Relaxed structures from a DFT study of Cd on Al's site at the threading edge (a-type) dislocation in AlN (P63mc)

They can include metastable forms and reference structures, such as a clean host or a free molecule. Learned potentials proposed many of the starting structures, and made any amorphous part.

The defect in the dipole's cell (Al339CdN340, charge -1), relaxed in r2SCAN:
680
Lattice="26.4386 0 -0.0002 1.6211 26.9622 -0.0001 0 0 9.9566" pbc="T T T"
Al 20.971 18.993 0.015
N 8.988 9.063 1.824
N 22.213 16.207 1.841
N 20.958 19.117 1.85
N 23.531 19.066 1.85
N 18.907 0.208 1.897
N 22.185 0.177 1.9
N 25.475 0.258 1.897
N 2.359 0.42 1.897
N 15.59 0.366 1.901
N 5.682 0.59 1.899
N 12.269 0.563 1.901
N 8.976 0.662 1.901
N 20.561 2.831 1.896
N 23.801 2.842 1.896
N 0.631 2.935 1.897
N 17.311 2.912 1.898
N 3.945 3.099 1.899
N 14.011 3.081 1.901
N 7.306 3.304 1.902
N 10.658 3.298 1.903
N 19 5.525 1.895
N 22.183 5.485 1.893
N 25.374 5.525 1.894
N 2.159 5.645 1.899
N 15.793 5.646 1.901
N 5.452 5.86 1.907
N 12.512 5.863 1.909
N 8.98 6.251 1.934
N 20.659 8.19 1.886
N 23.725 8.183 1.885
N 17.615 8.292 1.887
N 26.781 8.275 1.885
N 3.34 8.462 1.882
N 14.63 8.478 1.884
N 6.216 8.748 1.859
N 11.76 8.756 1.86
N 22.197 10.878 1.876
N 25.185 10.933 1.876
N 19.216 10.96 1.879
N 1.692 11.121 1.879
N 16.28 11.156 1.882
N 4.596 11.371 1.874
N 13.378 11.388 1.875
N 7.49 11.621 1.86
N 10.484 11.626 1.861
N 20.727 13.608 1.868
N 23.681 13.58 1.864
N 17.821 13.834 1.88
N 26.597 13.778 1.873
N 3.065 14.024 1.876
N 14.908 14.054 1.879
N 5.992 14.237 1.873
N 11.981 14.25 1.874
N 8.986 14.314 1.872
N 25.08 16.413 1.858
N 19.353 16.495 1.876
N 1.531 16.683 1.874
N 16.443 16.726 1.881
N 4.474 16.88 1.877
N 13.495 16.903 1.879
N 7.473 16.985 1.878
N 10.495 16.992 1.878
N 26.339 19.33 1.864
N 18.088 19.38 1.885
N 2.86 19.512 1.877
N 15.099 19.548 1.88
N 5.901 19.63 1.881
N 8.977 19.678 1.883
N 12.053 19.65 1.883
N 23.982 21.819 1.904
N 27.346 22.04 1.893
N 16.986 22.107 1.9
N 4.162 22.207 1.89
N 7.37 22.307 1.89
N 10.556 22.327 1.891
N 13.745 22.263 1.893
N 22.163 24.464 1.905
N 25.498 24.534 1.898
N 18.813 24.598 1.903
N 2.398 24.714 1.894
N 15.477 24.815 1.897
N 5.698 24.875 1.894
N 12.205 24.946 1.896
N 8.96 24.964 1.895
N 20.428 21.811 2.227
Al 22.252 20.65 2.445
Al 25.75 21.061 2.445
Al 18.922 2.011 2.474
Al 22.18 1.978 2.476
Al 25.449 2.054 2.476
Al 2.317 2.211 2.477
Al 15.633 2.165 2.476
Al 5.654 2.392 2.477
Al 12.306 2.368 2.477
Al 8.981 2.476 2.477
Al 20.582 4.626 2.478
Al 23.785 4.635 2.479
Al 0.57 4.726 2.479
Al 17.373 4.707 2.479
Al 3.843 4.886 2.482
Al 14.116 4.872 2.483
Al 7.203 5.095 2.501
Al 10.766 5.089 2.502
Al 19.104 7.32 2.483
Al 22.189 7.278 2.481
Al 25.282 7.318 2.482
Al 1.911 7.435 2.485
Al 16.052 7.44 2.486
Al 4.909 7.625 2.487
Al 13.066 7.63 2.488
Al 7.735 7.93 2.493
Al 10.245 7.935 2.495
Al 20.685 9.98 2.481
Al 23.706 9.972 2.48
Al 17.691 10.088 2.483
Al 26.712 10.067 2.481
Al 3.226 10.259 2.48
Al 14.75 10.28 2.481
Al 6.126 10.524 2.476
Al 11.851 10.533 2.477
Al 8.989 10.762 2.475
Al 19.218 12.746 2.48
Al 22.197 12.657 2.477
Al 25.187 12.714 2.477
Al 1.681 12.917 2.477
Al 16.299 12.958 2.48
Al 4.59 13.16 2.477
Al 13.387 13.179 2.478
Al 7.506 13.373 2.48
Al 10.47 13.379 2.48
Al 23.695 15.343 2.47
Al 20.715 15.376 2.476
Al 17.832 15.635 2.48
Al 26.597 15.569 2.472
Al 3.058 15.82 2.476
Al 14.92 15.852 2.479
Al 5.998 16.013 2.479
Al 11.975 16.027 2.48
Al 8.986 16.085 2.48
Al 22.229 17.942 2.457
Al 25.004 18.2 2.451
Al 19.454 18.296 2.48
Al 1.431 18.48 2.472
Al 16.544 18.53 2.475
Al 4.41 18.667 2.475
Al 13.552 18.692 2.477
Al 7.451 18.767 2.477
Al 10.51 18.775 2.477
Al 18.595 21.135 2.471
Al 2.586 21.284 2.464
Al 15.32 21.331 2.462
Al 5.793 21.413 2.471
Al 12.134 21.436 2.473
Al 8.968 21.464 2.474
Al 23.841 23.614 2.459
Al 20.468 23.658 2.498
Al 27.209 23.822 2.465
Al 17.1 23.896 2.463
Al 4.083 23.992 2.47
Al 7.347 24.096 2.473
Al 10.579 24.118 2.474
Al 13.815 24.052 2.472
Al 22.159 26.281 2.47
Al 25.46 26.336 2.471
Al 18.845 26.41 2.463
Al 2.349 26.503 2.472
Al 15.519 26.612 2.473
Al 5.671 26.668 2.473
Al 12.227 26.746 2.474
Al 8.962 26.763 2.474
N 7.703 7.842 4.345
N 10.276 7.843 4.347
N 8.989 10.732 4.333
N 23.707 15.308 4.344
N 22.204 17.868 4.315
N 25.033 18.146 4.325
N 18.921 2.041 4.387
N 22.182 2.002 4.386
N 25.452 2.08 4.385
N 2.32 2.241 4.386
N 15.624 2.206 4.387
N 5.658 2.421 4.391
N 12.296 2.4 4.393
N 8.98 2.501 4.393
N 20.584 4.643 4.382
N 0.568 4.744 4.383
N 17.376 4.726 4.385
N 23.785 4.651 4.382
N 3.839 4.908 4.388
N 14.117 4.896 4.39
N 7.219 5.128 4.396
N 10.746 5.124 4.397
N 19.109 7.319 4.375
N 22.19 7.28 4.374
N 25.278 7.318 4.374
N 1.898 7.428 4.372
N 16.066 7.43 4.374
N 4.878 7.601 4.365
N 13.098 7.605 4.368
N 20.682 9.969 4.369
N 23.708 9.962 4.368
N 17.684 10.072 4.37
N 26.719 10.052 4.368
N 3.233 10.238 4.368
N 14.745 10.259 4.371
N 6.131 10.495 4.357
N 11.848 10.504 4.359
N 22.196 12.639 4.361
N 19.202 12.723 4.365
N 25.201 12.692 4.36
N 1.699 12.892 4.365
N 16.287 12.937 4.37
N 4.606 13.137 4.365
N 13.374 13.156 4.367
N 7.515 13.352 4.356
N 10.463 13.357 4.356
N 20.696 15.342 4.352
N 26.616 15.538 4.357
N 17.827 15.619 4.369
N 3.073 15.797 4.366
N 14.909 15.83 4.37
N 6.008 15.998 4.365
N 11.966 16.01 4.366
N 8.986 16.073 4.364
N 19.466 18.298 4.368
N 1.437 18.459 4.364
N 16.538 18.508 4.369
N 4.413 18.657 4.37
N 13.546 18.68 4.373
N 7.451 18.762 4.372
N 10.506 18.769 4.372
N 22.487 20.583 4.418
N 25.767 21.065 4.384
N 18.468 21.155 4.395
N 2.586 21.292 4.381
N 15.289 21.336 4.375
N 5.791 21.422 4.379
N 12.126 21.442 4.379
N 8.966 21.472 4.379
N 23.837 23.635 4.39
N 20.407 23.788 4.421
N 27.212 23.849 4.383
N 17.072 23.94 4.382
N 4.085 24.017 4.383
N 7.348 24.117 4.383
N 10.576 24.136 4.383
N 13.804 24.075 4.384
N 22.157 26.314 4.39
N 25.463 26.362 4.388
N 2.353 26.535 4.385
N 18.824 26.481 4.379
N 5.675 26.698 4.386
N 15.505 26.651 4.388
N 8.962 26.788 4.387
N 12.221 26.772 4.388
Al 5.439 5.868 4.942
Al 12.527 5.87 4.943
Al 8.985 6.305 4.863
Al 8.989 9.004 4.945
Al 23.516 18.977 4.924
Al 23.97 21.802 4.942
Al 18.899 0.232 4.963
Al 22.177 0.193 4.961
Al 25.471 0.28 4.962
Al 2.358 0.447 4.963
Al 15.583 0.406 4.962
Al 5.683 0.613 4.962
Al 12.267 0.587 4.962
Al 8.976 0.681 4.961
Al 20.56 2.847 4.964
Al 17.311 2.931 4.963
Al 23.799 2.858 4.963
Al 0.628 2.956 4.962
Al 3.944 3.124 4.961
Al 14.011 3.106 4.961
Al 7.307 3.329 4.955
Al 10.658 3.322 4.955
Al 19.005 5.533 4.964
Al 22.183 5.493 4.964
Al 25.369 5.535 4.963
Al 2.148 5.656 4.959
Al 15.805 5.654 4.96
Al 20.659 8.188 4.968
Al 23.724 8.182 4.967
Al 17.619 8.285 4.968
Al 26.777 8.269 4.967
Al 3.334 8.447 4.967
Al 14.638 8.463 4.968
Al 6.22 8.713 4.958
Al 11.757 8.721 4.959
Al 19.209 10.948 4.97
Al 22.196 10.87 4.969
Al 25.191 10.921 4.968
Al 1.702 11.103 4.967
Al 16.273 11.14 4.968
Al 4.608 11.349 4.965
Al 13.368 11.366 4.967
Al 7.502 11.593 4.964
Al 10.474 11.598 4.965
Al 20.718 13.593 4.969
Al 23.687 13.564 4.967
Al 17.813 13.823 4.967
Al 26.61 13.759 4.964
Al 3.079 14.004 4.965
Al 14.896 14.035 4.968
Al 6.005 14.219 4.967
Al 11.97 14.231 4.968
Al 8.988 14.299 4.966
Al 22.211 16.181 4.96
Al 25.085 16.389 4.957
Al 19.362 16.494 4.966
Al 1.536 16.664 4.963
Al 16.44 16.714 4.969
Al 4.48 16.866 4.968
Al 13.491 16.889 4.97
Al 7.476 16.976 4.968
Al 10.494 16.982 4.969
Al 21.031 19.103 5.004
Al 26.306 19.302 4.962
Al 18.097 19.372 4.974
Al 2.845 19.503 4.968
Al 15.107 19.542 4.971
Al 5.896 19.629 4.969
Al 12.056 19.648 4.969
Al 8.977 19.678 4.969
Al 16.921 22.143 4.969
Al 20.026 22.056 5.02
Al 27.334 22.054 4.956
Al 4.156 22.222 4.964
Al 7.368 22.32 4.965
Al 10.556 22.338 4.966
Al 13.74 22.274 4.965
Al 22.149 24.486 4.972
Al 25.485 24.547 4.96
Al 2.393 24.739 4.962
Al 18.759 24.694 4.977
Al 15.469 24.845 4.965
Al 5.698 24.897 4.963
Al 8.961 24.982 4.964
Al 12.206 24.963 4.964
N 6.216 8.748 6.837
N 11.76 8.758 6.838
N 8.988 9.063 6.802
N 7.49 11.621 6.838
N 10.484 11.626 6.839
N 20.727 13.609 6.846
N 23.682 13.577 6.842
N 8.986 14.314 6.85
N 22.214 16.198 6.816
N 25.088 16.4 6.837
N 23.57 18.995 6.791
N 26.348 19.325 6.846
N 18.071 19.379 6.84
N 20.084 21.983 6.842
N 18.901 0.209 6.881
N 22.181 0.174 6.874
N 25.473 0.256 6.875
N 2.358 0.42 6.875
N 15.578 0.387 6.876
N 5.681 0.591 6.877
N 12.264 0.569 6.878
N 8.974 0.664 6.879
N 20.561 2.832 6.874
N 23.801 2.841 6.873
N 0.63 2.934 6.875
N 17.31 2.914 6.877
N 3.945 3.099 6.877
N 14.007 3.088 6.879
N 7.305 3.304 6.88
N 10.656 3.3 6.881
N 19.001 5.526 6.873
N 22.183 5.485 6.871
N 25.374 5.524 6.872
N 2.159 5.645 6.877
N 15.793 5.648 6.879
N 5.452 5.86 6.885
N 12.51 5.866 6.887
N 8.981 6.251 6.913
N 20.659 8.19 6.864
N 23.725 8.183 6.863
N 17.615 8.293 6.865
N 26.781 8.274 6.863
N 3.341 8.461 6.86
N 14.63 8.479 6.862
N 22.197 10.878 6.854
N 25.185 10.931 6.854
N 19.216 10.961 6.857
N 1.693 11.119 6.857
N 16.281 11.158 6.86
N 4.596 11.37 6.852
N 13.378 11.388 6.853
N 17.824 13.841 6.857
N 26.599 13.773 6.851
N 3.065 14.023 6.855
N 14.908 14.054 6.857
N 5.992 14.237 6.851
N 11.981 14.249 6.852
N 19.364 16.516 6.852
N 1.534 16.681 6.852
N 16.442 16.727 6.856
N 4.475 16.88 6.855
N 13.495 16.902 6.857
N 7.474 16.984 6.856
N 10.495 16.991 6.857
N 20.998 19.187 6.868
N 2.866 19.512 6.855
N 15.092 19.55 6.861
N 5.903 19.63 6.859
N 8.977 19.678 6.861
N 12.049 19.65 6.861
N 24.014 21.795 6.862
N 27.358 22.042 6.864
N 16.901 22.133 6.86
N 4.165 22.209 6.867
N 7.369 22.308 6.868
N 10.551 22.328 6.868
N 13.726 22.266 6.867
N 22.162 24.455 6.874
N 25.495 24.525 6.876
N 2.399 24.714 6.872
N 18.745 24.669 6.874
N 15.458 24.83 6.875
N 5.698 24.876 6.872
N 12.2 24.949 6.874
N 8.958 24.965 6.873
Al 23.697 15.338 7.449
Al 22.223 17.923 7.426
Al 25.035 18.174 7.444
Al 19.464 18.334 7.443
Al 22.584 20.515 7.382
Al 25.794 21.062 7.427
Al 18.471 21.156 7.436
Al 2.595 21.285 7.442
Al 5.794 21.413 7.449
Al 23.838 23.605 7.438
Al 20.397 23.715 7.438
Al 27.212 23.822 7.444
Al 4.084 23.993 7.448
Al 25.458 26.333 7.447
Al 18.923 2.014 7.455
Al 22.18 1.976 7.453
Al 25.448 2.053 7.454
Al 2.317 2.211 7.455
Al 15.627 2.177 7.457
Al 5.653 2.392 7.455
Al 12.303 2.372 7.456
Al 8.98 2.477 7.455
Al 20.582 4.627 7.457
Al 23.785 4.635 7.457
Al 0.57 4.725 7.458
Al 17.373 4.709 7.458
Al 3.842 4.886 7.46
Al 14.114 4.876 7.462
Al 7.203 5.095 7.48
Al 10.764 5.091 7.481
Al 19.104 7.321 7.461
Al 22.189 7.278 7.46
Al 25.282 7.318 7.46
Al 1.911 7.435 7.463
Al 16.052 7.441 7.464
Al 4.909 7.625 7.465
Al 13.066 7.632 7.466
Al 7.735 7.93 7.471
Al 10.245 7.935 7.473
Al 20.684 9.98 7.459
Al 23.706 9.972 7.458
Al 17.691 10.089 7.461
Al 26.712 10.066 7.459
Al 3.227 10.258 7.458
Al 14.75 10.281 7.459
Al 6.127 10.524 7.455
Al 11.852 10.534 7.456
Al 8.989 10.762 7.454
Al 19.217 12.747 7.457
Al 22.197 12.656 7.455
Al 25.188 12.712 7.455
Al 1.683 12.914 7.455
Al 16.301 12.961 7.456
Al 4.591 13.16 7.455
Al 13.388 13.179 7.457
Al 7.507 13.373 7.458
Al 10.47 13.378 7.459
Al 20.712 15.377 7.453
Al 17.837 15.646 7.452
Al 26.603 15.561 7.451
Al 3.061 15.819 7.454
Al 14.92 15.851 7.457
Al 5.999 16.013 7.457
Al 11.975 16.026 7.458
Al 8.986 16.085 7.458
Al 1.443 18.478 7.451
Al 16.54 18.527 7.457
Al 4.414 18.666 7.454
Al 13.547 18.691 7.456
Al 7.451 18.767 7.455
Al 10.508 18.774 7.456
Al 15.286 21.336 7.456
Al 12.125 21.437 7.452
Al 8.966 21.464 7.452
Al 17.072 23.911 7.451
Al 7.346 24.097 7.451
Al 10.576 24.119 7.452
Al 13.806 24.055 7.451
Al 22.159 26.277 7.453
Al 18.823 26.441 7.465
Al 2.349 26.503 7.45
Al 15.512 26.622 7.453
Al 5.671 26.669 7.451
Al 12.225 26.748 7.452
Al 8.961 26.764 7.452
N 1.898 7.428 9.35
N 4.878 7.601 9.344
N 13.097 7.604 9.346
N 7.703 7.842 9.324
N 10.275 7.843 9.325
N 20.682 9.969 9.347
N 23.708 9.962 9.346
N 17.684 10.07 9.348
N 26.719 10.053 9.346
N 3.233 10.239 9.346
N 14.744 10.257 9.348
N 6.131 10.495 9.336
N 11.847 10.503 9.337
N 8.989 10.732 9.311
N 22.196 12.638 9.339
N 19.202 12.72 9.342
N 25.201 12.692 9.339
N 1.698 12.893 9.344
N 16.283 12.93 9.347
N 4.606 13.137 9.343
N 13.371 13.153 9.345
N 7.515 13.352 9.334
N 10.462 13.357 9.334
N 20.696 15.338 9.33
N 23.706 15.309 9.323
N 26.613 15.541 9.336
N 17.814 15.602 9.342
N 3.072 15.798 9.344
N 14.9 15.821 9.348
N 6.007 15.998 9.343
N 11.963 16.009 9.345
N 8.985 16.072 9.343
N 22.216 17.865 9.284
N 19.423 18.249 9.328
N 25.018 18.158 9.317
N 1.436 18.459 9.341
N 4.412 18.657 9.349
N 22.595 20.605 9.322
N 18.352 21.066 9.312
N 20.457 23.925 9.312
N 18.921 2.043 9.366
N 22.188 2.012 9.364
N 25.454 2.083 9.363
N 2.321 2.242 9.365
N 15.622 2.205 9.369
N 5.659 2.421 9.37
N 12.297 2.399 9.372
N 8.98 2.501 9.371
N 20.584 4.644 9.361
N 0.569 4.745 9.361
N 17.375 4.725 9.364
N 23.787 4.654 9.36
N 3.839 4.909 9.366
N 14.117 4.896 9.369
N 7.219 5.128 9.374
N 10.745 5.124 9.376
N 19.109 7.318 9.353
N 22.19 7.28 9.353
N 25.279 7.319 9.352
N 16.065 7.43 9.352
N 16.515 18.483 9.351
N 13.538 18.678 9.351
N 7.45 18.762 9.35
N 10.504 18.769 9.351
N 25.789 21.075 9.363
N 2.59 21.294 9.36
N 15.274 21.338 9.368
N 5.792 21.422 9.358
N 12.122 21.443 9.36
N 8.964 21.472 9.358
N 23.85 23.645 9.365
N 17.08 23.93 9.37
N 27.217 23.852 9.361
N 4.087 24.018 9.361
N 7.348 24.117 9.361
N 10.576 24.137 9.362
N 13.804 24.075 9.364
N 22.183 26.347 9.369
N 25.469 26.369 9.364
N 2.356 26.537 9.363
N 18.817 26.481 9.378
N 15.506 26.648 9.368
N 5.676 26.698 9.365
N 8.962 26.788 9.365
N 12.221 26.772 9.366
Al 8.985 6.305 9.842
Al 18.903 0.228 9.936
Al 22.189 0.207 9.941
Al 25.475 0.283 9.939
Al 2.359 0.448 9.941
Al 15.585 0.399 9.944
Al 5.683 0.614 9.94
Al 12.269 0.584 9.941
Al 8.977 0.68 9.94
Al 20.561 2.847 9.941
Al 17.311 2.929 9.941
Al 23.803 2.863 9.942
Al 0.63 2.958 9.941
Al 3.944 3.124 9.939
Al 14.011 3.105 9.941
Al 7.307 3.329 9.933
Al 10.658 3.321 9.934
Al 19.005 5.533 9.942
Al 22.183 5.494 9.942
Al 25.37 5.537 9.941
Al 2.148 5.656 9.937
Al 15.805 5.653 9.938
Al 5.439 5.868 9.92
Al 12.527 5.869 9.921
Al 20.659 8.187 9.946
Al 23.724 8.182 9.945
Al 17.619 8.284 9.947
Al 26.778 8.27 9.945
Al 3.334 8.447 9.945
Al 14.637 8.461 9.947
Al 6.22 8.714 9.937
Al 11.757 8.72 9.938
Al 8.988 9.004 9.923
Al 19.209 10.946 9.948
Al 22.196 10.869 9.947
Al 25.191 10.922 9.947
Al 1.701 11.104 9.945
Al 16.271 11.136 9.946
Al 4.608 11.349 9.944
Al 13.367 11.364 9.945
Al 7.502 11.593 9.942
Al 10.473 11.598 9.943
Al 20.717 13.589 9.948
Al 23.687 13.564 9.946
Al 17.807 13.812 9.945
Al 26.609 13.761 9.943
Al 3.079 14.004 9.944
Al 14.893 14.03 9.946
Al 6.005 14.219 9.945
Al 11.969 14.23 9.946
Al 8.987 14.299 9.945
Al 22.211 16.178 9.942
Al 25.082 16.394 9.938
Al 19.343 16.464 9.943
Al 1.535 16.665 9.942
Al 16.431 16.7 9.948
Al 4.479 16.866 9.947
Al 13.489 16.887 9.948
Al 7.475 16.976 9.947
Al 10.492 16.983 9.947
Al 26.306 19.308 9.942
Al 2.844 19.503 9.947
Al 15.101 19.54 9.946
Al 5.895 19.629 9.947
Al 12.053 19.648 9.948
Al 8.976 19.679 9.947
Cd 20.436 21.794 9.899
Al 16.951 22.119 9.946
Al 27.343 22.059 9.944
Al 4.158 22.223 9.943
Al 7.368 22.32 9.944
Al 10.555 22.338 9.945
Al 13.737 22.275 9.947
Al 22.148 24.515 9.931
Al 25.49 24.555 9.937
Al 2.395 24.741 9.941
Al 18.811 24.65 9.937
Al 15.479 24.837 9.941
Al 5.698 24.898 9.942
Al 8.962 24.982 9.942
Al 12.207 24.963 9.942
Al 23.501 18.995 9.952
Al 18.072 19.351 9.951
Al 24.003 21.822 9.954
